At the HISS level, cobalt substituting for hafnium in monoclinic hafnium(IV) oxide in P2$_{1}$/c (net magnetization 4 μB (q = +1), 5 μB (q = 0), metastable geometry for q = +1) (remark: the same atoms are lower as another defect; may be a broken-symmetry spin state; such values missed their lab check) shows an effective phonon frequency ħΩ for charge state +1 in the +1/0 configuration coordinate diagram of 27 meV, a Franck–Condon relaxation energy in charge state 0 after a vertical transition from charge state +1 of 1.44 eV, a Huang–Rhys factor for lattice relaxation after the charge-state change +1 → 0, evaluated in charge state 0 of 44, an effective phonon frequency ħΩ for charge state 0 in the +1/0 configuration coordinate diagram of 29 meV and an emission linewidth at 0 K for electron capture by the +1 charge state of 0.55 eV.